DFT results

ωB97M-V//PBE0-D3(BJ) run on the gas-phase reaction SiH3N(C(CH3)(NCH3))(CH3) → SiH3NC(CH3)(NCH3) + CH3 (remark: not checked against measurements; a species has a lower, rearranged form) finished: enthalpy change for the reaction at 298 K = 348.1 kJ mol⁻¹
r2SCAN-D4//PBE0-D3(BJ) run on the gas-phase reaction IrHBr2 → IrBr + HBr (remark: not checked against measurements; spin-orbit coupling is treated only roughly) finished: ΔH(298 K) of reaction = 284.6 kJ mol⁻¹
ωB97M(2)//PBE0-D3(BJ) run on gas-phase reaction CH3C(CH2)NH2 → CH2C(CH2)NH2 + H (remark: not checked against measurements) finished: enthalpy change for the reaction at 298 K = 378.8 kJ mol⁻¹
ωB97M-V//PBE0-D3(BJ) run on gas-phase reaction Mn(MeCp)(CO)3 + HF → MnF(CO)3 + MeCpH (remark: not checked against measurements; unsure, as CCSD(T) disagrees) finished: ΔH(298 K) of reaction = 178.9 kJ mol⁻¹, ΔG (298 K, 1 bar) = 162 kJ mol⁻¹, ΔG (500 K, 1 bar) = 151 kJ mol⁻¹, ΔG (700 K, 1 bar) = 140 kJ mol⁻¹